Simulation summary

Formula & Symmetry & Theory & Result \\
\hline
Sr(BF₄)₂ (strontium tetrafluoroborate) & #12 & DFT (r2SCAN) & ΔE(VB1–VB2) 0.00 eV \\
Co3InSnS2 & R-3m & DFT (r2SCAN) & elastic stiffness constant C11 230 GPa; elastic stiffness constant C12 69.7 GPa; elastic stiffness constant C13 61.3 GPa; elastic stiffness constant C33 183 GPa; elastic stiffness constant C44 68.4 GPa; elastic stiffness constant C14 -15.0 GPa \\
Li₂Sc₂ZrSe₆ & #12 & DFT (r2SCAN) & volume 22.6 Å3/atom \\
YScIrAg & F-43m & DFT (r2SCAN) & calculated Eg^SOC 0.00 eV \\
YGeSe & #129 & DFT (r2SCAN) & product of resistivity and electron mean free path along the least favourable axis 262 ×10⁻¹⁶ Ω m² \\
Rb2NaZn2H5C4O14 & P21/c & r2SCAN+rVV10 & average QTAIM atomic volume of Rb 24.0 Å3; average QTAIM atomic volume of Na 8.3 Å3; average QTAIM atomic volume of Zn 9.8 Å3; average QTAIM atomic volume of H 1.4 Å3; average QTAIM atomic volume of C 3.1 Å3; average QTAIM atomic volume of O 14.9 Å3 \\
Mn₃Cr₂Ti(PO₄)₆ & #1 & r2SCAN+U & density-of-states mass of conduction electrons 1.4 mₑ; CB effective density of states at room temperature 4.1e+19 per cm³; gap to the next-higher conduction band in the same spin channel 0.44 eV; energy distance to the bottom of the conduction band of opposite spin 0.71 eV; hole DOS effective mass 13 mₑ; hole effective density of states (Nv) at room temperature 1.1e+21 per cm³ \\
Ba12Pt5Ag & C2/m & r2SCAN+rVV10 & Ba–Pt nearest-neighbor distance 3.11 Å; Ba–Ag nearest-neighbor distance 3.30 Å \\
TaNb₂Mn & #123 & DFT (r2SCAN) & ε2^inter(0.5 eV) 92; ε2^inter(0.75 eV) 63; ε2^inter(1 eV) 50; ε2^inter(1.25 eV) 43; ε2^inter(1.5 eV) 35; ε2^inter(2 eV) 21 \\
LaSnO & #129 & DFT (r2SCAN) & reflectance at 450 nm 54 %; reflectance at 550 nm 44 %; reflectance at 633 nm 50 %; reflectance at 650 nm 52 % \\
Ag₂Au₃Zn₈ & #12 & DFT (r2SCAN) & N(EF) with SOC 0.23 per eV per atom \\
Ba₂SrCrN₄ & #59 & hybrid DFT (HSE06) & calculated smallest direct gap 2.06 eV; calculated Eg^SOC 1.96 eV \\
CaYCuS₃ & #63 & DFT (r2SCAN) & volume 20.6 Å3/atom \\
Nd3FeO6 & Cmc21 & r2SCAN+U & electron band mass 6.50 mₑ \\
UHIBr & #160 & r2SCAN+rVV10 & valence-band separation Ev1 − Ev2 within the VBM spin channel 0.00 eV \\
Ca₂Ge₇O₁₆ & #117 & DFT (r2SCAN) & B/G 3.51; longitudinal wave velocity 6.06 km s⁻¹; transverse acoustic velocity 2.75 km s⁻¹; average sound velocity 3.11 km s⁻¹; TD 404 K; minimum lattice contribution to the thermal conductivity 1.2 W m-1 K-1 \\
Ni2RhP & Cmcm & DFT (r2SCAN) & CIE L* 79; CIELAB a* -1; CIELAB b* 6; C*ab 6 \\
NbRhIrZn & #119 & DFT (r2SCAN) & optical absorption per unit volume of a small spherical particle in water between 400 and 700 nm 7.9 μm²/μm³; optical absorption per unit volume of a small spherical particle in water between 700 and 1350 nm 3.8 μm²/μm³ \\
Ni₂RhPd & #47 & DFT (r2SCAN) & formation energy from the elements 0.03 eV/atom \\
ordered SrTe₀.₈Se₀.₂ & #139 & r2SCAN+rVV10 & shear modulus 24.4 GPa; Young's modulus E 60.2 GPa; lateral contraction ratio ν 0.24; calculated density 4.77 g/cm³; hydrostatic bulk modulus 37.9 GPa; universal anisotropy index (5G_V/GR + KV/KR − 6) 0.92 \\
LiCuHfSeS₂ & #63 & r2SCAN shifted to the HSE06 gap & calculated optical absorption onset relative to Eg 0.07 eV; direct absorption onset at α = 10 μm⁻¹ 2.75 eV; direct absorption coefficient at 589 nm 2.6 per μm; η_max of an ideal 0.5 μm thick solar cell (direct transitions only) 26.5 % \\
YZn₂Al₂ & #139 & DFT (r2SCAN) & incompressibility 89 GPa \\
AgAl7 & Fmmm & DFT (r2SCAN) & CIE L* 93; CIELAB a* -1; CIELAB b* -1; C*ab 1 \\
La2NiIn10 & I4/mmm & DFT (r2SCAN) & CIE L* 82; CIELAB a* 3; CIELAB b* -3; C*ab 5 \\